La2SeF2Cl2 in R-3m, isolated sheet, 1 layer; MS-PBEl; electron affinity: 3.70 eV
Fe11Si5 in Pm-3m, Sb on the Si site (site 2 of 3), 10% Sb; mTASK; electronic DOS in a window of about ±0.4 eV centered on the Fermi energy: 0.602 states/eV per atom; spin polarization P close to the Fermi level: -51.24 %; total magnetization of the cell: 50.04 μB; maximum spin magnetic moment on a single atom: 2.754 μB
Nb5SnGe2 in Fmmm, neutral Ge vacancy (site 1 of 2), 32-atom cell; r2SCAN+D3(BJ)-ATM; electronic DOS in a window of about ±0.4 eV centered on the Fermi energy: 0.433 states/eV per atom
(10-10) Sc3Ru2PdIn3 surface in P-62m, 13.2 Å film; PBEsol; electronic DOS in a window of about ±0.2 eV centered on the Fermi energy: 0.780 states/eV per atom